PBE+D3(BJ) predicts that a 2D slab of MoSeTe in P6$_{3}$mc (layer count 3) (remark: doubtful) has an ionization potential (IP) of 3.61 eV.
PBE predicts that zirconium titanate (ZrTiO$_{4}$) in Pmc2$_{1}$ has a lattice parameter a of 3.902 Å, a b lattice parameter of 9.436 Å, a lattice parameter c of 6.199 Å, a mass per unit volume of 2.955 g/cm3, a mean nearest-neighbor separation of 1.912 Å and a shortest nearest-neighbor distance of 1.801 Å. When ZrTiO4 (orthorhombic, Pbcn) is measured, the density is 5.15 g/cm³ (theoretical density from unit cell).
LDA gives InGaAsSb in Pmm2 (remark: doubtful: it includes the strain energy of another functional's geometry) a formation energy per atom of -0.10 eV/atom.
r2SCAN predicts that La$_{3}$Ac in Pm$\bar{3}$m has a mass per unit volume of 6.830 g/cm3, a mean nearest-neighbor separation of 3.811 Å, a lattice parameter a of 5.389 Å, an average distance d$_{avg}$ from Ac to the 12 nearest atoms of 3.811 Å and an average distance d$_{avg}$ from La to the 12 nearest atoms of 3.811 Å.
PBE gives substitutional selenium on the phosphorus site (site 4 of 5) in In$_{6}$P$_{5}$As in P1 (site fraction 1/10) (remark: doubtful) a ΔE$_{sub}$ of -0.09 eV.
AM05 gives an In$_{6}$As$_{3}$SbP$_{2}$(10$\bar{1}$0) slab in P31m (d$_{slab}$ = 12.9 Å) (remark: doubtful: it includes the strain energy of another functional's geometry) a surface formation energy of 0.49 J/m².
HSE06@PBE predicts that WMoO6 in Pm has a calculated bandgap of 2.96 eV.
r2SCAN predicts that an Al$_{3}$NPAs(010) slab in Imm2 (d$_{slab}$ = 5.5 Å) has an ionization potential (IP) of 4.81 eV.
PBE gives the (100) surface of MnP-type IrSi in Pnma (16.7 Å film) a surface formation energy of 2.49 J/m².
LDA gives substitutional sodium on the lithium site in alpha-lithium metaaluminate (site fraction 1/16) a ΔE$_{sub}$ of 1.24 eV.
LDA gives the (10-10) surface of AgNiSn2 in P-3m1 (10.8 Å film) an electron work function of 4.40 eV.
PBEsol predicts that a W$_{3}$Ge$_{2}$Si$_{4}$(010) slab in Fmm2 (d$_{slab}$ = 13.9 Å) has an electron work function of 4.48 eV.